1. δ′-niobium nitride (No. 194): PBEsol D(E) averaged from about 0.2 eV below to about 0.2 eV above EF 0.201 states/eV per atom, mean magnitude of the group velocity on the Fermi surface 4.716 10⁵ m/s
2. hexagonal Bi3La5 (No. 193): PBE+D3(BJ) (remark: doubtful) D(E) averaged from about 0.4 eV below to about 0.4 eV above EF 0.919 states/eV per atom
3. NbWTe4 (P-6m2), I substituting for Te (next to 3 Nb), 1 in 16: PBE D(E) averaged from about 0.4 eV below to about 0.4 eV above EF 0.336 states/eV per atom
4. monoclinic Zn3S2Se (No. 8): LDA+SOC theoretical largest eigenvalue gap in the neighborhood of the Fermi level 1.414 eV, theoretical E_LUMO − E_HOMO 1.414 eV
5. cubic Ca3NSb (No. 221): HSE06@PBE theoretical energy band gap 1.37 eV
6. orthorhombic cadmium stannate (No. 55), neutral Cd vacancy, periodic cell with 28 atoms: PBE net μ_spin per cell 2 μB, max. atomic spin moment ms 0.256 μB
7. orthorhombic ZnSn3O4 (No. 25), two-dimensional crystal, thickness of 2 layers: LDA cleavage energy Ecl 0.36 J m-2
8. wurtzite indium phosphide (No. 186), (10-10) surface plane, 10.9-Å-thick slab: MACE-MPA-0+D3(BJ) (machine-learned potential) surface energy 0.72 J m-2 [expt.: InP (F-43m): surface energy 0.86 J/m² ((110) face, fracture surface energy)]
9. In2GaAlO6 (P-6m2), Cd substituting for In, 1 in 6: PBEsol energy of substitution 3.03 eV
10. trigonal MoHfCN (No. 143), W substituting for Mo (6-fold site), 1 of 9 replaced: PBEsol D(E) averaged from about 0.4 eV below to about 0.4 eV above EF 0.311 states/eV per atom
11. trigonal MoWS3Te (No. 156), neutral S vacancy (site 1 of 3), periodic cell with 24 atoms: r²SCAN (remark: doubtful) net μ_spin per cell 0.125 μB, max. atomic spin moment ms 0.047 μB
12. monoclinic HfSeTe (No. 10), two-dimensional crystal, thickness of 2 layers: PBE+D3(BJ) cleavage energy Ecl 0.47 J m-2
13. Pt4Se5S3, two-dimensional crystal: rSCAN (remark: doubtful: it includes the strain energy of another functional's geometry) enthalpy of formation -0.42 eV per atom
14. hexagonal Ge3Si (No. 187), neutral Ge vacancy (next to 1 Ge and 3 Si), 32-atom supercell, Si-rich conditions: MACE-MPA-0 (machine-learned potential) defect formation energy 2.71 eV
15. LaGeSi (I-4m2): PBE C33 101.2 GPa, C44 20.39 GPa
16. tetragonal ScNaK2F6 (No. 123): PBEsol (remark: doubtful: it includes the strain energy of another functional's geometry) enthalpy of formation -3.25 eV per atom
17. hcp cadmium, Pb on a lattice site, 1-in-36 doping, with +2% equibiaxial strain parallel to (0001): PBE D(E) averaged from about 0.4 eV below to about 0.4 eV above EF 0.391 states/eV per atom
18. rhombohedral InSbSe3 (No. 160), two-dimensional crystal, 1 layer thick: MS2 (remark: doubtful) E_vac − E_CBM 4.52 eV
19. CsCl-type PdLi, (110) surface plane, 8.3-Å-thick slab: revPBE workfunction 3.80 eV
20. BeLiAs, slab cut parallel to the (100) plane, ~9 Å thick, indexed on the ordered crystal's axes: PBEsol IP 4.27 eV
21. tetragonal TiHfLi2K2N4 (No. 121): PBEsol static relative permittivity 11.6
22. monoclinic Cd3Pb9SeS5Te6 (No. 8): r²SCAN enthalpy of formation -0.55 eV per atom
23. orthorhombic antimony selenide (No. 62), two-dimensional crystal, thickness of 2 layers: PET-OMAD-S+D3(BJ) (machine-learned potential) cleavage energy Ecl 0.85 J m-2
24. monoclinic ReMoS4 (No. 12): PBE+D3(BJ) D(E) averaged from about 0.4 eV below to about 0.4 eV above EF 0.409 states/eV per atom